First-principles data

amorphous InGaZnO4 quenched at 3 K/ps, O atom (neighbours Ga at 1.82 Å (which has 4 O), In at 2.02 Å (4 O), Zn at 2.02 Å (5 O); 2.89 Å from the defect) at interstitial H (charge -1; as H on metal; nearest metals Zn at 1.6 Å, In at 1.8 Å, In at 3.4 Å, In at 3.4 Å and Zn at 3.4 Å) by HSE06 ΔSCF on r2SCAN geometries (remark: not checked against measurements; a learned potential made the glass; usually not the lowest form at this charge; includes a lasting rearrangement of the glass; without the cell's charged background, about 0.2 eV higher per unit of positive charge) → core-level O 1s binding-energy shift (relative to its element's mean in the defect-free film) -0.60 eV